Crystal	Case	Method	Remark	Energy of molecular adsorption, with negative values meaning bound [eV]
amorphous HfO2 with 6.7 OH per nm²	tricarbonyl(cycloheptatriene)molybdenum adsorbed, 1.19 nm² cell	rev-vdW-DF2//r²SCAN+rVV10	not checked against measurements; one patch of a glass that a learned potential made	-0.99